First-principles data

* amorphous InGaZnO_x (In/Ga/Zn molar ratio 1/4/1), O atom (bonded to 3 Ga; 3.86 Å from the defect) at interstitial H (charge +1; as a hydroxyl; nearest metals Ga at 2.5 Å, Zn at 2.5 Å, In at 3.0 Å, Ga at 3.4 Å and In at 3.4 Å): HSE06 on r²SCAN geometries (remark: such values missed their lab check; a learned potential made the glass) ¹⁷O quadrupolar coupling constant C_Q 5.06 MHz
* InGaZnO4 (amorphous), O atom (bonded to 2 In and 1 Ga; 1.56 Å from the defect) at an O vacancy (charge +2; the missing O was bonded to 1 In, 1 Ga and 1 Zn; nearest metals In at 2.2 Å, Ga at 2.4 Å, Zn at 2.7 Å, Zn at 2.8 Å and In at 3.2 Å): LAK on r²SCAN geometries (remark: such values missed their lab check; a learned potential made the glass) ¹⁷O quadrupolar coupling constant C_Q 5.75 MHz
* amorphous InGaZnO_x (In/Ga/Zn molar ratio 1/3/2), O atom (bonded to 1 In, 1 Ga and 1 Zn; 3.02 Å from the defect) at interstitial H (charge -1; as H on metal; nearest metals In at 1.8 Å, Zn at 2.0 Å, In at 2.8 Å, Ga at 2.9 Å and Zn at 3.2 Å): DFT (r2SCAN) (remark: such values missed their lab check; a learned potential made the glass; usually not the lowest form at this charge) ¹⁷O quadrupolar coupling constant C_Q 5.29 MHz, quadrupolar asymmetry parameter ηQ 0.09
* amorphous InGaZnO_x (In/Ga/Zn molar ratio 3/1/2), O atom (bonded to 2 In and 1 Ga; 2.67 Å from the defect) at interstitial H (charge -1; as H on metal; nearest metals Zn at 1.7 Å, In at 1.9 Å, In at 2.8 Å, Zn at 3.0 Å and Zn at 3.2 Å): DFT (r2SCAN) (remark: such values missed their lab check; a learned potential made the glass; usually not the lowest form at this charge; includes a lasting rearrangement of the glass) ¹⁷O quadrupolar coupling constant C_Q 5.59 MHz, quadrupolar asymmetry parameter ηQ 0.47
* amorphous InGaZnO_x (In/Ga/Zn molar ratio 1/3/6), O atom (bonded to 1 Ga and 3 Zn; 3.28 Å from the defect) at an O vacancy (charge +2; the missing O was bonded to 1 Ga and 3 Zn; nearest metals Ga at 2.1 Å, Zn at 2.4 Å, Zn at 2.4 Å, Zn at 2.6 Å and Zn at 2.9 Å): DFT (r2SCAN) (remark: such values missed their lab check; a learned potential made the glass; includes a lasting rearrangement of the glass) ¹⁷O quadrupolar coupling constant C_Q -4.20 MHz, quadrupolar asymmetry parameter ηQ 0.46
* amorphous oxide of In and Zn in the atomic ratio 1:3, O atom (bonded to 2 In and 1 Zn at 1.93 to 2.14 Å), pristine structure from quench run 2: LAK on r²SCAN geometries (remark: such values missed their lab check; a learned potential made the glass) ¹⁷O quadrupolar coupling constant C_Q 4.33 MHz
* amorphous InGaZnO_x (In/Ga/Zn molar ratio 5/1/3), O atom (bonded to 3 In and 1 Zn; 3.83 Å from the defect) at interstitial H (charge +1; as a hydroxyl; nearest metals Zn at 2.3 Å, Zn at 2.6 Å, In at 2.6 Å, In at 2.6 Å and Ga at 2.8 Å): DFT (r2SCAN) (remark: such values missed their lab check; a learned potential made the glass) ¹⁷O quadrupolar coupling constant C_Q -2.26 MHz, quadrupolar asymmetry parameter ηQ 0.53
* amorphous InGaZnO_x (In/Ga/Zn molar ratio 4/2/3), O atom (bonded to 4 In; 2.52 Å from the defect) at interstitial H (charge -1; as H on metal; nearest metals In at 1.9 Å, In at 1.9 Å, Ga at 2.8 Å, Ga at 2.9 Å and In at 3.2 Å): LAK on r²SCAN geometries (remark: such values missed their lab check; a learned potential made the glass; usually not the lowest form at this charge) ¹⁷O quadrupolar coupling constant C_Q -1.76 MHz
* amorphous InGaZnO_x (In/Ga/Zn molar ratio 1/1/4), O atom (bonded to 2 In, 1 Ga and 1 Zn; 3.67 Å from the defect) at an O vacancy holding one H (charge +1; as H on metal; the missing O was bonded to 1 In and 3 Zn; nearest metals Zn at 1.7 Å, Zn at 1.9 Å, In at 2.2 Å, Zn at 2.5 Å and Ga at 3.6 Å): DFT (r2SCAN) (remark: such values missed their lab check; a learned potential made the glass) ¹⁷O quadrupolar coupling constant C_Q -3.00 MHz, quadrupolar asymmetry parameter ηQ 0.43
* amorphous oxide of Ga and Zn in the atomic ratio 1:5, O atom (bonded to 3 Zn; to 5 Zn without the defect; 3.90 Å from the defect) at interstitial H (charge +1; as a hydroxyl; nearest metals Zn at 2.3 Å, Zn at 2.4 Å, Zn at 2.5 Å, Zn at 2.7 Å and Zn at 3.0 Å): HSE06 on r²SCAN geometries (remark: such values missed their lab check; a learned potential made the glass; the sign means little, as η is near 1) ¹⁷O quadrupolar coupling constant C_Q 2.60 MHz
* amorphous InGaZnO_x (In/Ga/Zn molar ratio 4/1/1), O atom (bonded to 3 In and 1 Ga; 3.88 Å from the defect) at interstitial H (charge -1; as a hydroxyl; nearest metals Ga at 2.5 Å, In at 2.6 Å, In at 2.7 Å, Ga at 2.8 Å and In at 3.1 Å): LAK on r²SCAN geometries (remark: such values missed their lab check; a learned potential made the glass; metals trap two of the electrons, and in HSE06 such forms are almost never as stable as charge +1; includes a lasting rearrangement of the glass) ¹⁷O quadrupolar coupling constant C_Q 2.17 MHz
* amorphous oxide of Ga and Zn in the atomic ratio 2:1, O atom (bonded to 2 Ga and 1 Zn; 2.63 Å from the defect) at an O vacancy holding one H (charge -1; as H on metal; the missing O was bonded to 3 Ga; nearest metals Ga at 1.8 Å, Ga at 2.4 Å, Ga at 2.5 Å, Ga at 2.6 Å and Zn at 3.0 Å): HSE06 on r²SCAN geometries (remark: such values missed their lab check; a learned potential made the glass; metals trap two of the electrons, and in HSE06 such forms are almost never as stable as charge +1) ¹⁷O quadrupolar coupling constant C_Q 4.97 MHz
* amorphous InGaZnO_x (In/Ga/Zn molar ratio 1/2/1), O atom (bonded to 3 In and 1 Zn; 2.91 Å from the defect) at an O vacancy holding one H (charge +1; as H on metal; the missing O was bonded to 1 In, 2 Ga and 1 Zn; nearest metals Ga at 1.8 Å, In at 2.0 Å, Ga at 2.5 Å, Zn at 2.6 Å and Ga at 3.7 Å): LAK on r²SCAN geometries (remark: such values missed their lab check; a learned potential made the glass) ¹⁷O quadrupolar coupling constant C_Q -2.53 MHz
* amorphous oxide of Ga and Zn in the atomic ratio 1:1, O atom (bonded to 2 Ga and 1 Zn at 1.85 to 2.10 Å), pristine structure from quench run 2: HSE06 on r²SCAN geometries (remark: such values missed their lab check; a learned potential made the glass) ¹⁷O quadrupolar coupling constant C_Q 5.55 MHz
* amorphous InGaZnO_x (In/Ga/Zn molar ratio 2/2/1), O atom (bonded to 2 In, 1 Ga and 1 Zn at 1.87 to 2.37 Å), pristine structure from quench run 8: LAK on r²SCAN geometries (remark: such values missed their lab check; a learned potential made the glass) ¹⁷O quadrupolar coupling constant C_Q 1.34 MHz
* amorphous oxide of In and Ga in the atomic ratio 1:1, O atom (bonded to 2 In and 2 Ga at 1.88 to 2.31 Å), pristine structure from quench run 2: LAK on r²SCAN geometries (remark: such values missed their lab check; a learned potential made the glass) ¹⁷O quadrupolar coupling constant C_Q -2.68 MHz